Computed values

| formula | space group | case | theory | remark | result |
|---|---|---|---|---|---|
| OH-terminated anatase TiO₂(001) with 4.7 terminal OH groups per nm² | - | reaction OH* + MeSO3H → O3SMe* + H2O (surface group's replacement), 1.28 nm² surface cell | r²SCAN+rVV10 | the saddle covers only a later part of the step | QTAIM (Bader) charge of the reacting Ti atom at the transition state 2.32 e; QTAIM (Bader) charge of the reacting H atom at the transition state 0.65 e |
| adsorbate-free Ta(110) | - | F atom (bonded to 3 Ta of the surface) of reacted SiF4 (split into F3Si (on Ta) and F (on Ta)), surface coverage 0.81 nm⁻² | RPBE ΔSCF on r²SCAN+rVV10 geometries | its lab check passed, but had no case like this; other products may be lower | binding energy of the F 1s photoemission line (zero at the Fermi level, calibrated using one measured line) 685.33 eV |
| SiO₂(101) (α-cristobalite, 4.9 single silanols/nm²) | - | gain peak (mostly the O-H stretch of hydrogen-bonded OH bonded to Si) in the infrared difference spectrum (after less before, reacting groups only, field normal to the surface, 20 cm-1 line width) of the step O-HfCl3* + O → O-HfOCl2* + Cl (earlier: HfCl4 binds at O-H and loses Cl as HCl), cell area 1.6 nm² | r²SCAN+rVV10 | not checked against measurements; the product may have lower forms | increase in I_IR per cell, reported as one line of the same peak amplitude 250 km/mol |
| elementary step CHCC* → CH* + C2* over Al/Cu-terminated CuAl₂(101) (θ phase) | - | - | RPBE//rev-vdW-DF2 | not checked against measurements; the surface itself rearranges | reaction energy for separately adsorbed reactants and products 1.16 eV |
| hafnium zirconium oxide (HfZrO₄) | Pc | Ag_Hf defect, total magnetic moment 1 μB for q = -2 and 0 μB for q = -3 | HISS | such values missed their lab check | ΔE_rel at q = -2, initial geometry q = -3 1.18 eV; dimensionless Huang–Rhys coupling constant S for the defect relaxing in charge state -2 from its charge -3 geometry 24; effective vibrational quantum ħΩ at charge -2 along the generalized coordinate Q between charge states -2 and -3 44 meV; ΔE_rel at q = -3, initial geometry q = -2 1.23 eV; dimensionless Huang–Rhys coupling constant S for the defect relaxing in charge state -3 from its charge -2 geometry 27; effective vibrational quantum ħΩ at charge -3 along the generalized coordinate Q between charge states -2 and -3 40 meV |
| gas-phase dissociative electron attachment e⁻ + SiCpF3 → SiF3 + Cp⁻ | - | - | CCSD(T)//ωB97X-D3(BJ) | not checked against measurements | thermochemical threshold E_th(0 K) 1.74 eV |
| a-InGaZnO₄ (6.9 OH/nm²) | - | band of the bend of OH bonded to Ga and In (the higher in wavenumber of 2 such; one mode per cell) at the reacting site after the step O-SiH3* + H2O → O-SiH2(OH)* + H2 (earlier: SiH3(NiPr2) binds at O-H and loses NiPr2 as HNiPr2), cell area 1.2 nm² | rev-vdW-DF2 | not checked against measurements; one small patch, and a learned potential made the glass; the product may have lower forms | infrared intensity per cell for polarization perpendicular to the surface 5.0 km/mol |
| triply Si-backbonded Si dangling-bond defect with additional O close to where HfO₂ meets the (001) face of silicon | - | depth 0.7 Å in the Si, lower (001) face against HfO₂, interface 2 | HISS | one site in one model; the site was built around H, so may be tight; a lower structure may be missing; the passivant also bonds to other atoms; not checked against measurements | energy gain on capture of a free O atom (positive if bound) without change of the charge state -1 7.54 eV; oxygen binding energy referenced to the free atom for a Fermi level at the silicon valence band edge (positive when bound) 7.20 eV; binding energy E_b with respect to a free O atom (E_F at Si mid-gap, E_b > 0 if bound) 7.54 eV; BE relative to gas-phase atomic O (E_C − E_F = 0 in Si, positive = favorable binding) 7.54 eV |
| near-interface O vacancy in Al₂O₃/In₀.₅Ga₀.₅As(110) | - | 2.5 Å into the amorphous Al2O3 from interface 2, the lower (110) face of In0.5Ga0.5As against Al2O3, at a site bonded to 3 Al, Fermi level at the VBM of In0.5Ga0.5As, against O2 molecules | HSE06 | one site in one model; not converged with the cell's size; not checked against measurements | E_f (q = +1) 5.89 eV; E_f (q = 0) 5.23 eV |
| NbAl₃ intermetallic | I4/mmm | vacancy-assisted Au migration, Al-site species + V_Al pair, chemical-potential range cut off by elemental precipitation or spontaneous vacancies, stability against other compounds not imposed | PBEsol on r²SCAN geometries | the same calculation in r2SCAN missed its lab check; diffusion in real samples may be far faster | Q with thermal equilibrium vacancies (Nb-rich limit) 3.54 eV; Q with thermal equilibrium vacancies (Al-rich limit) 4.11 eV |
| hydroxylated m-HfO₂(-111) with 2.3 terminal and 2.3 bridging OH groups per nm² | - | reaction O-H* + Cu(acac)2 → O-Cu(acac)* + Hacac (first ligand exchange), 1.31 nm² surface cell | ωB97M-V//r²SCAN+rVV10 | not checked against measurements | E_ads before reaction (negative = bound) -2.63 eV; reaction energy ΔE, separated reactants → separated products -0.53 eV; reaction energy from separated reactants to separated products, best site found -0.75 eV; E(adsorbed products) − E(separated reactants), before desorption -1.49 eV; product desorption energy 0.97 eV |
| 4H-SiC(0001) with each outermost Si capped by one OH | - | C atom (in C6H18N3Ti; bonded to 3 H and N; one of 6 alike) of the adsorbed product of the step O-H* + Ti(NMe2)4 → O-Ti(NMe2)3* + HNMe2, surface coverage 1.02 nm⁻² | r²SCAN+rVV10 | an idealized termination; the product may have lower forms | shortest C-H bond distance 1.09 Å; max. C-H bond distance 1.10 Å; bond length d(C-N) 1.45 Å; height above the topmost non-hydrogen atom of the adsorbate-free surface 2.8 Å |
| amorphous In-Zn-O with In:Zn = 5:1 | - | O atom (bonded to 2 In and 2 Zn; to 3 In and 1 Zn without the defect; 3.65 Å from the defect) at interstitial H (charge -1; as a hydroxyl; nearest metals In at 2.6 Å, In at 2.7 Å, In at 2.7 Å, In at 3.0 Å and In at 3.1 Å) | LAK on r²SCAN geometries | such values missed their lab check; a learned potential made the glass; it may ionize in a larger cell; metals trap two of the electrons, and in HSE06 such forms are almost never as stable as charge +1; includes a lasting rearrangement of the glass | ¹⁷O quadrupole coupling C_Q (eQV_zz/h) 1.88 MHz |
| boron-doped amorphous silica (4 B per 15 Si, Si₃₀B₈O₇₂ supercell) | - | reaction B-O + HCl → B-Cl + H-O of one molecule with one B-O bond, one typical scissile bond of 1.36 Å, first coordination shell of the attacked B: 3 O, of the leaving O: 1 B and 1 Si subtending 149° | r²SCAN+rVV10 | this method missed its lab check on reaction energies; the glass is a bond-switching model; the attacked bond doesn't fully break | ΔG of reaction at 25 °C, 1 bar per gas 1.01 eV; ΔG of reaction at 400 °C, 1 bar per gas 1.56 eV; ΔG of reaction at 900 °C, 1 bar per gas 2.27 eV |
| magnesium cadmium telluride (Mg₃CdTe₄) | P-43m | La_Cd defect, alloy with ordered site occupancies | DD-RSH-CAM | this charge state isn't settled | La–Te nearest-neighbour bond length for charge +1 3.05 Å; distance of the La atom from the lattice site, charge +1 0.02 Å; La–Te nearest-neighbour bond length for charge 0 3.10 Å; distance of the La atom from the lattice site, charge 0 0.05 Å; La–Te nearest-neighbour bond length for charge -1 3.07 Å; distance of the La atom from the lattice site, charge -1 0.40 Å |
| AlH(CH₃)₂Cl* + NiCl* → Al(CH₃)₂Cl* + NiHCl* on Ni₂Al₃(10-11) (Al termination) | - | - | RPBE//rev-vdW-DF2 | no saddle was found on the path | energy barrier of the proposed pathway from the isolated adsorbed reactants 0.54 eV |
| bixbyite In2O3 | Ia-3 | Ir on In's site, charge +1, spin 1/2, on the In site with 6 O at a mean 2.18 Å, about Ci symmetry, nucleus: Ir with 6 O at 2.00 to 2.06 Å, part of the defect and with the most spin | r²SCAN on HSE06 geometries | transition-metal guests' couplings missed their lab check; the orbital term is left out, and may be large; the isotropic part lacks core polarization; in a test radical the isotropic part was over 25% off the all-electron value | anisotropic ¹⁹³Ir hyperfine constant b (A∥ = a + 2b) -20.0 MHz |
| vapor-phase SiCl₂ insertion into a bond of Ti(CH₃)Cl₃ producing Ti(SiCl₂CH₃)Cl₃ | - | - | transition-state theory with Eckart tunneling on CCSD(T)//ωB97X-D3(BJ) | the same calculation in ωB97M-V missed its lab check on rates; may be far slower at low pressure; its basis overbinds saddles with such heavy atoms, so the barrier is probably too low | log₁₀ of the rate coefficient in cm³ molecule⁻¹ s⁻¹ at 100 °C in the high-pressure limit -15.2; log₁₀ of the rate coefficient in cm³ molecule⁻¹ s⁻¹ at 200 °C in the high-pressure limit -15.1; log₁₀ of the rate coefficient in cm³ molecule⁻¹ s⁻¹ at 300 °C in the high-pressure limit -15.0; log₁₀ of the rate coefficient in cm³ molecule⁻¹ s⁻¹ at 400 °C in the high-pressure limit -14.9 |
| titanium carbide (TiC) | Fm-3m | K impurity, chemical potentials bounded by the elemental phases or spontaneous vacancy formation, competing compounds not considered | optB86b-vdW on r²SCAN geometries | the same calculation in r2SCAN missed its lab check; this route is in doubt | equilibrium activation energy Q for diffusion via Ti vacancies in the Ti-rich limit, measured from its lowest-energy site 5.92 eV; activation energy for Ti-vacancy-mediated diffusion at equilibrium under C-rich conditions, referenced to the most stable site 5.06 eV |
| carbon substituted on a Si site at the CSL interface between C54-type TiSi₂(001) and bcc Ta(110) | - | area per solute atom 1.18 nm², surface unit cell ratio 6:15, rotation angle 10.7°, Ta strain 1.6% and 0.2%, axis convention a < b < c | RPBE | not checked against measurements; an idealized interface, with no sites tried inside the Ta; a lower, rearranged form isn't counted; the solute relaxes over 1 Å off that site | segregation energy from its most stable form, off the lattice sites beside an empty Si site, in bulk TiSi2 (negative if bound) (most stable site) -2.35 eV |
| bare InAs(110) | - | band of the antisymmetric C-H stretch of CH3 bonded to N (2 modes per cell) at the reacting site after the step SiMe3(NMe2) → SiMe3* + NMe2*, 1.6 nm² cell | r²SCAN+rVV10 | the product may have lower forms | intensity-weighted mean harmonic frequency 3042 cm⁻¹; anharmonic wavenumber estimated from a Morse potential 2910 cm⁻¹; ω_harm (D in place of H) 2249 cm⁻¹ |
| substitutional As on Si sites at the (114)[1-10] symmetric tilt grain boundary of C11b-WSi₂ | - | areal solute density 1/0.82 nm⁻² | RPBE | not checked against measurements | Rice-Wang change in cleavage work per impurity atom (negative when embrittling), impurity left in place on cleavage -0.44 eV |
| amorphous Si₂N₂O with 1.7 × 10¹⁴ NH₂/cm², 3.4 × 10¹⁴ OH/cm² and 3.4 × 10¹⁴ NH/cm² | - | etch step (*NH)2(*O)Si(OH) + HF(g) + HF(g) → (*NH)2SiF(OH) + *OH + HF(g) (HF breaking the Si-O back bond, with a second HF as the proton's relay), reacting Si: initial d(Si-O) = 1.62, 1.66 Å, d(Si-N) = 1.70, 1.73 Å, 1.66 Å bond broken, 1.18 nm² supercell | RPBE//r²SCAN+rVV10 | not checked against measurements; its edge-sharing tetrahedra may be unusually reactive; one patch of a glass that a learned potential made; one site of one small amorphous model; the surface is metastable, as it has a lower form | overall reaction energy (isolated reactants to isolated products) -0.44 eV; reaction energy ΔE_r (free reactants to adsorbed products, desorption excluded) -0.60 eV; desorption energy of the gas-phase product 0.16 eV |
| ZnSnO₃ (amorphous) | - | one Ne atom, lowest-energy interstitial site of one cell, centre 2.44 Å from the nearest pristine host atom, shortest contact with the host Ne···O 2.53 Å | r²SCAN+rVV10 | not checked against measurements; a learned potential made the glass; the energy may include a settling of the glass | incorporation energy E_inc (free-gas reference, negative means bound) 0.24 eV; change in zero-point energy on dissolution 0.04 eV |